Formula, Space group, Method, Gravimetric heat capacity at constant volume (298 K) [J/g·K]
ZrTiF6, R-3m, r2SCAN+U, 0.671
BaMnO₂Br, Cmcm, r2SCAN+U, 0.345
chalcopyrite magnesium silicon arsenide, -, r²SCAN, 0.437
SrMo₃O₆(PO₄)₂, P2₁/m, r2SCAN+U, 0.518
CuAu-ordered GaAs₀.₅P₀.₅, P-4m2, r²SCAN, 0.366
Mn₂FeGaO₆ (manganese iron gallium oxide), P1, r2SCAN+U, 0.575
MnSc₂HfS₆ (manganese scandium hafnium sulfide), R3, r²SCAN, 0.440
PbCrO(BO₃), Pnma, r2SCAN+U, 0.350
Y₃ONTe₂, Pnma, r²SCAN, 0.279
La₂(CN₂)₃, C2/m, r²SCAN, 0.463
CaCu₃O₄ (calcium copper oxide), Cmmm, r²SCAN, 0.554
half-Heusler ScPtSb, -, r²SCAN, 0.196